Calculated properties

* Rb4NiO4 (C2/m): DFT-PBEsol density of states within about 0.4 eV of the Fermi energy 0.647 states/eV per atom, spin polarisation in the vicinity of the Fermi level -82.72 %, maximum local spin moment 0.900 μB
* WMo2S5Te (Cm, no. 8), isolated sheet, 1 layer: rVV10 ΔE_f -0.70 eV atom⁻¹
* Ag3PS4 (Pmn21, no. 31), substitutional antimony on the phosphorus site, 1 in 4: SOGGA (remark: doubtful: it includes the strain energy of another functional's geometry) substitution energy E_sub 0.96 eV
* MgAgBi (F-43m, no. 216): PET-OMat-S (machine-learned potential) (remark: without LO-TO splitting) ω_max(Γ) 148 cm⁻¹
* CrRhPt14 (P4/mmm, no. 123), neutral vacancy on the platinum sublattice (site 3 of 5), 32-atom cell: DFT-PBEsol (remark: doubtful) total spin magnetic moment of the cell 3.642 μB
* RuNbO4 (P-421m, no. 113), substitutional nitrogen on the oxygen site (next to 1 Nb and 2 Ru), 1 in 16: r²SCAN+D3(BJ)-ATM substitution energy E_sub 2.50 eV
* Pt4AgTe8 (I-4m2, no. 119), substitutional phosphorus on the tellurium site (4-fold site), 1 in 16: DFT-r2SCAN density of states within about 0.4 eV of the Fermi energy 0.332 states/eV per atom
* Mg2Sc3Ag (P4/mmm, no. 123): DFT-PBEsol K_0 60 GPa
* (11-20)-oriented NbPtGe surface (P-6m2, no. 187), 12.9 Å film: DFT-r2SCAN surface energy σ 1.58 J m⁻²
* Sc3ZnN (Cmcm, no. 63): DFT-HSE06 theoretical band gap E_g 0.00 eV
* GdPdBi (F-43m), (110) surface, 4.7 Å film: DFT-PBEsol surface energy σ 1.06 J m⁻²
* Ga2Al3As2Sb3 (R3m, no. 160): HSE12s theoretical band gap E_g 0.48 eV
* Ti5Ge (Cmmm), (100) surface, 7.8 Å film: r²SCAN+SOC WF 3.88 eV
* Ba2SnBiO6 (Fm-3m, no. 225), substitutional arsenic on the tin site, 1 in 4: HISS density of states within about 0.4 eV of the Fermi energy 0.062 states/eV per atom
* Cr12Ir3Rh (Fm-3, no. 202): SevenNet-l3i5 (machine-learned potential) K_0 266 GPa
* Li3PS4 (Pmn21), neutral P-on-S antisite (site 1 of 3), 32-atom cell: DFT-PBEsol total spin magnetic moment of the cell 1 μB, maximum local spin moment 0.274 μB